Calculated properties

## Cd2MgSTe2 (space group I-4m2), neutral Te_Cd center, supercell of 30 atoms
PBE+D3 results
net spin moment of the cell: 1.987 μB
largest spin moment on one atom: 0.476 μB

## TiSi2C3 (space group P6_3mc), N_C center (next to 1 Si and 3 Ti), N doping level: 16.7%
LDA results
remark: doubtful
net spin moment of the cell: 0.428 μB
largest spin moment on one atom: 0.214 μB

## V2NbTaO10 (space group P4), N_O center (site 1 of 4), N doping level: 10%
PBEsol+U results
net spin moment of the cell: 1 μB
largest spin moment on one atom: 0.451 μB

## shandite Sn2Co3S2, neutral V_Co center, supercell of 28 atoms
vdW-DF-cx results
remark: doubtful: the moment doesn't fit the electron count, so bands are partly filled on this k-mesh
net spin moment of the cell: 0.842 μB
largest spin moment on one atom: 0.140 μB

## SnZrHfSe6 (space group P3m1), Sb_Se center (site 1 of 6), substitution level 1/24
optB86b-vdW results
remark: doubtful
net spin moment of the cell: 0.261 μB
largest spin moment on one atom: 0.045 μB

## SnZrBa2O6 (space group P4/mmm), neutral V_Ba center, supercell of 30 atoms
r²SCAN+D3(BJ) results
remark: doubtful
net spin moment of the cell: 2 μB

## alpha-B2O3 (space group P3121), neutral B interstitial, 45-atom cell
PBEsol results
net spin moment of the cell: 1 μB
largest spin moment on one atom: 0.246 μB

## In4TeSeS2 (space group P3m1), neutral In_S center (site 1 of 2), supercell of 32 atoms
HSE06 results
remark: doubtful
net spin moment of the cell: 1 μB

## AlIn2N3 (space group P3m1), C_N center (site 1 of 6), substitution level 1/18
PBE results
net spin moment of the cell: 0.996 μB
largest spin moment on one atom: 0.223 μB

## GaNaK2As2 (space group C2/c), Pb_Ga center, substitution level 1/4
LDA results
remark: doubtful
net spin moment of the cell: 0.071 μB
largest spin moment on one atom: 0.013 μB

## kyanite (Al2SiO5), neutral V_Al center (site 3 of 4), supercell of 32 atoms
LDA results
net spin moment of the cell: 3 μB
largest spin moment on one atom: 0.304 μB

## AlGaSc2N4 (space group I-4), Pb_Sc center (site 2 of 2), Pb doping level: 25%
HSE03 results
remark: doubtful
net spin moment of the cell: 0.013 μB
largest spin moment on one atom: 0.007 μB

## Pb3SSeTe (space group P3m1), Al substituting for Pb (next to 3 S and 3 Te), 1 in 12
r²SCAN results
remark: doubtful: the moment doesn't fit the electron count, so bands are partly filled on this k-mesh
net spin moment of the cell: 0.775 μB
largest spin moment on one atom: 0.085 μB

## alpha-Si3N4, C_N center (site 2 of 4), substitution level 1/16
SCAN results
remark: doubtful: the moment doesn't fit the electron count, so bands are partly filled on this k-mesh
net spin moment of the cell: 0.500 μB
largest spin moment on one atom: 0.211 μB

## Hf2SrBaO6 (space group Imm2), F_O center (site 2 of 3), F doping level: 16.7%
optB88-vdW results
remark: doubtful
net spin moment of the cell: 0.000 μB
largest spin moment on one atom: 0.000 μB

## InZnScO4 (space group R3m), neutral V_In center, supercell of 28 atoms
PBEsol results
net spin moment of the cell: 3 μB
largest spin moment on one atom: 0.449 μB

## GeSiN2O (space group P1), Sb_Ge center, substitution level 1/7
r²SCAN+rVV10 results
net spin moment of the cell: 1 μB
largest spin moment on one atom: 0.233 μB

## WSeTe, Nb_W center in a sheet, Nb doping level: 14.3%
PBEsol results
remark: doubtful: the moment doesn't fit the electron count, so bands are partly filled on this k-mesh
net spin moment of the cell: 0.546 μB
largest spin moment on one atom: 0.110 μB

## ZrHfO4 (space group P-4m2), neutral V_Hf center, supercell of 24 atoms
PBE results
net spin moment of the cell: 4 μB
largest spin moment on one atom: 0.648 μB

## Ir2Cl3Br3 (space group Pm), Se_Cl center (site 6 of 6), substitution level 1/12
PBE+D3(BJ) results
net spin moment of the cell: 1 μB
largest spin moment on one atom: 0.289 μB

## GeSi2N4 (space group P21/m), In substituting for Ge, 1 in 4
PBEsol+D3(BJ) results
remark: doubtful: the moment doesn't fit the electron count, so bands are partly filled on this k-mesh
net spin moment of the cell: 0.683 μB
largest spin moment on one atom: 0.072 μB

## SnP2O7 (space group P-1), As_O center (site 5 of 7), substitution level 1/28
optB88-vdW results
net spin moment of the cell: 1 μB
largest spin moment on one atom: 0.414 μB

## CoMnF4 (space group Cmm2), O_F center (next to 2 Co and 1 Mn), substitution level 1/16
LDA+U results
net spin moment of the cell: 1 μB
largest spin moment on one atom: 4.638 μB

## MoW3Se8 (space group P-6m2), Fe_W center (site 2 of 2), substitution level 1/9
PBE results
remark: doubtful
net spin moment of the cell: 0.315 μB
largest spin moment on one atom: 0.227 μB